formula	space group	method	result
TiCsBO4	No. 44	r²SCAN, static, by perturbation theory	static-limit second-order nonlinear coefficient d for identical polarisations at the optimum orientation 6.51 pm/V; powder d_eff in the static limit 4.78 pm/V
MoVH3	No. 129	r2SCAN	theoretical density 6.45 g/cm3; cohesive energy per atom 3.60 eV/atom; DOS at the Fermi level 0.327 per eV per atom
AuBa2P7	No. 11	r²SCAN+rVV10	mean atomic volume 25.2 Å3/atom
TiSc2N3	No. 164	PBEsol	enthalpy of formation -2.03 eV/atom